Calculated properties

We ran r2SCAN on BiTa3O9 (Pnma) and found that its electron self-trapping energy is 0.02 eV, its electron polaron level below the CBM is 0.69 eV and its Ta-centered electron polaron level depth is 0.69 eV.